- CoNb3Ni7 [Cm, #8]: LDA (remark: doubtful: it includes the strain energy of another functional's geometry) energy of mixing from Nb3Co8 and Nb3Ni8 in the C2/m structure -10.03 meV/atom